At the DFT (r2SCAN) level, a near-interface Si dangling-bond defect backed by one N and two C at nitrided SiO2 on 4H-SiC(11-20) (0.6 Å into the 4H-SiC from interface 2, total charge 0, reaction: Si-H + H2O → Si-OH + H2) (remark: one path at one site in one model; an end point may not be fully relaxed; only H's modes are counted; not checked against measurements) shows a zero-point energy correction to the forward activation energy, with hydrogen of -0.144 eV, a ZPE(TS) − ZPE(initial state), D isotope of -0.102 eV, a zero-point vibrational energy correction to the reverse activation barrier, ordinary hydrogen (¹H) of 0.065 eV, a ZPE correction to the reverse activation energy (D) of 0.046 eV, a ZPE correction to the reaction energy (H) of -0.209 eV and a reaction-energy shift from zero-point motion for ²H of -0.148 eV.
According to RPBE//rev-vdW-DF2, MoCl3/t-MoSi2(112) (Si-terminated) (remark: the same calculation in rev-vdW-DF2 missed its lab check on binding energies; some starts fell apart, so it may be short-lived) has a ΔG_ads (harmonic approximation, 200 °C, 10 Pa) of -2.01 eV, a ΔG_ads (harmonic approximation, 300 °C, 10 Pa) of -1.72 eV and a ΔG_ads (harmonic approximation, 400 °C, 10 Pa) of -1.44 eV.
According to transition-state theory on rev-vdW-DF2//r2SCAN+rVV10, the etch step CHF3(g) → CHF2 (on 1 Ge) + F (on 1 Ge) (CHF3 breaking its C-F bond) on clean Ge(100) p(2×2) with asymmetric dimers (1.28 nm² supercell) (remark: not checked against measurements) has a log10(rate/s⁻¹) per free site, from the gas at 1 Torr and 25 °C of -12.7, a log10(rate/s⁻¹) per free site, from the gas at 1 Torr and 250 °C of -6.4, a log10(rate/s⁻¹) per free site, from the gas at 1 Torr and 600 °C of -2.9, a log10 of the kinetic constant in s⁻¹ for the adsorbed molecule passing over the barrier at 25 °C of -4.9 and a log10 of the kinetic constant in s⁻¹ for the adsorbed molecule passing over the barrier at 250 °C of 2.2.
According to rev-vdW-DF2, the reaction MoI2* → MoI* + I* on Mo(110) precovered with 6.2 O per nm² (1.12 nm² cell) (remark: this method puts whole depositions too far uphill; the layer rearranges into a higher form than its reference, and a lower one may exist) has a reaction energy for separately adsorbed reactants and products of 0.36 eV.
At the DFT (r2SCAN) level, a free-standing 0.79 nm diameter [100] nanowire of Al3Ti in I4/mmm (D022 structure, 12 atoms per repeat, as Al9Ti3) (remark: magnetic here, unlike the bulk, perhaps spuriously) shows a largest local magnetic moment on any atom of 1.57 μB, a minimum local magnetic moment (negative if antiparallel to the largest) of -0.04 μB and a Σμ_i over all atoms in the 12-atom cell of 3.31 μB.
According to HSE06 on r2SCAN+rVV10 geometries, a substrate-free HfO2 film with a thickness of 2 cation layers, cut parallel to the (001) plane of the polar Pca21 crystal (polar axis c, each side gains 2 H2O for every 26 Å² cell, face names follow the film's polarization when cut) (remark: not checked against measurements) has a polymorph energy of the bulk from which the slab was cut, measured from the monoclinic (P21/c) bulk of 72.4 meV per cation.
At the r2SCAN ΔSCF level, Zr on Si's site next to a vacancy of O in α-quartz SiO2 in P3221 (charge +2, atom: O with 1 Si at 1.62 Å and 1 Zr at 1.94 Å, 1.9 Å from the defect) (remark: such values missed their lab check) shows a final-state term of the O 1s CLS (referenced to the defect-free bulk) of -0.75 eV.
According to hybrid DFT (HSE06), a Br-on-O substitution in sapphire (Al2O3) (spin magnetic moments of 0 and 1 μB in charge states +1 and 0, respectively) (remark: one charge is never the lowest (negative U); such values missed their lab check) has a Franck–Condon relaxation energy in charge state +1 after a vertical transition from charge state 0 of 3.09 eV.